With PBEsol, we obtain for KNaCd2BiAs (space group Imm2, #44) an atomic volume of 28.3 Å³/atom.
Calculations on WMo2STe3Se2 (space group Cm, #8) (under biaxial strain of +3% in the (001) plane, other dimensions fixed) with r2SCAN+rVV10 yield an energy relative to the unstrained structure of 24.02 meV per atom and an average in-plane stress (σ_xx + σ_yy)/2 (tensile > 0) of 5.206 GPa.
With LDA, we obtain for KLu2NbO6 (space group R3) (remark: doubtful: it includes the strain energy of another functional's geometry) an E_form of -3.30 eV per atom.
With r2SCAN, we obtain for ordered BeTe0.5Se0.5 (space group Cmmm, #65) a calculated density of 4.488 g/cc, a nearest-neighbor distance averaged over all atoms of 2.291 Å, a cell parameter a of 9.060 Å, a lattice parameter b of 9.540 Å, a c of 3.845 Å and a mean interatomic distance between selenium and its 4 nearest neighbouring atoms of 2.255 Å.
Calculations on CaCuF6 (space group R-3, #148) with PBEsol yield a largest local magnetic moment (spin contribution) of 0.519 μB.
With HSE06, we obtain for CaRu2O6 (space group P-31m, #162) an atomic volume of 12.5 Å³/atom.
Calculations on InGa5P3Sb3 (space group P3m1, #156) with optPBE-vdW yield a computed VBM–CBM gap of 0.00 eV.
Calculations on SrNiF6 (space group R-3m) (-4.5% biaxial strain in the (11-20) plane) with PBEsol yield a static dielectric constant κ of 11.9.